Calculated properties

mBEEF gives Cu3FeC6N6 (P-31m) (remark: doubtful: it includes the strain energy of another functional's geometry) an E_form of 0.3 eV atom⁻¹.
MACE-MPA-0 (machine-learned potential) gives Cu2Fe3Ho (P6/mmm) (remark: without LO-TO splitting) a highest-frequency Γ mode without LO–TO splitting of 249 cm⁻¹.